Simulation summary

## wurtzite AlN (P63mc), Ge on Al's site next to Mg on Al's site, charge 0, atom: N with 1 Ge at 1.83 Å, 2 Al at 1.88 to 1.89 Å and 1 Mg at 2.05 Å, 1.8 Å from the defect
DFT-r2SCAN results
Bader charge of N (ground state): -2.10 e
change in the Bader charge of N (from the perfect crystal): 0.31 e